Calculated properties

trigonal Mn5As2Te2 [P-3m1, No. 164]
functional: r2SCAN+rVV10
net magnetic moment μ: 0.00 μB per atom

orthorhombic MgAg2Cl4 [Cmmm, No. 65]
functional: DFT-r2SCAN
net magnetic moment μ: 0.00 μB per atom

RbZn4Bi3 [R-3m]
functional: DFT-PBE
net magnetic moment μ: 0.00 μB per atom

tetragonal ZnK2SiS4 [I-4, No. 82]
functional: DFT-HSE06
net magnetic moment μ: 0.00 μB per atom

TlAg2PS4 [I-42m]
functional: r2SCANh
net magnetic moment μ: 0.00 μB per atom

rhombohedral RbCs3O2 [R3m, No. 160]
functional: DFT-HSE06
net magnetic moment μ: 0.00 μB per atom

monoclinic Ca2BrCl3 [C2, No. 5]
functional: r2SCAN+rVV10
net magnetic moment μ: 0.00 μB per atom

tetragonal Pt2PrSi2 [P4/nmm, No. 129]
functional: DFT-PBE
remark: 4f moments left out
net magnetic moment μ: 0.00 μB per atom

monoclinic MnAgO2 [C2/m, No. 12]
functional: DFT-PBE
net magnetic moment μ: 0.00 μB per atom

orthorhombic AuCa2N [Cmcm, No. 63]
functional: DFT-r2SCAN
net magnetic moment μ: 0.00 μB per atom

trigonal ZnBeMgAs2 [P3m1, No. 156]
functional: DFT-r2SCAN
net magnetic moment μ: 0.00 μB per atom

RaFeO3 [R-3m]
functional: r2SCAN+U
remark: the magnetic order is undecided
net magnetic moment μ: 0.40 μB per atom

BaMgGeSe4 [Ama2]
functional: r2SCAN+rVV10
net magnetic moment μ: 0.00 μB per atom

RbCu2F5 [C2/c]
functional: r2SCAN+rVV10
net magnetic moment μ: 0.00 μB per atom

hexagonal Ni3GdB2 [P6/mmm, No. 191]
functional: DFT-r2SCAN
net magnetic moment μ: 1.30 μB per atom

hexagonal TiCsBr3 [P63/mmc, No. 194]
functional: DFT-r2SCAN
net magnetic moment μ: 0.00 μB per atom

rhombohedral NbLu2LiO6 [R3, No. 146]
functional: DFT-r2SCAN
net magnetic moment μ: 0.00 μB per atom

tetragonal VBaNa2S4 [P-421c, No. 114]
functional: DFT-r2SCAN
net magnetic moment μ: 0.00 μB per atom

cubic NbRb2SbO6 [Fm-3m, No. 225]
functional: DFT-r2SCAN
net magnetic moment μ: 0.00 μB per atom

orthorhombic Fe3Ba2As4 [Ibam, No. 72]
functional: DFT-r2SCAN
net magnetic moment μ: 0.00 μB per atom

ZnMnGa4Se8 [P-4]
functional: r2SCAN+rVV10
net magnetic moment μ: 0.00 μB per atom

cubic Nb3Zr [Fm-3m, No. 225]
functional: DFT-r2SCAN
net magnetic moment μ: 0.00 μB per atom

cubic InY3 [Pm-3m, No. 221]
functional: DFT-PBE
net magnetic moment μ: 0.19 μB per atom

orthorhombic SnNaCsO3 [Cmcm, No. 63]
functional: DFT-r2SCAN
net magnetic moment μ: 0.00 μB per atom